First-principles data

- m-hafnium oxide, Y_Hf–Hᵢ complex, net magnetization 1 μB (q = -1), 0 μB (q = -2), metastable geometry for q = -2: HSE06 (remark: one charge is never the lowest (negative U); the pair isn't bound at some charges; one charge would lose its carrier to a band; the host also self-traps holes; such values missed their lab check) full width at half maximum of the emission band at 0 K for hole capture at charge -2 0.48 eV
- diamond cubic Si (Fd-3m), B on Si's site next to interstitial Fe, net spin 4 μB at charge +1 and 3 μB at charge 0: HISS (remark: such values missed their lab check) PL band width W(0 K) for electron capture by the +1 state 0.13 eV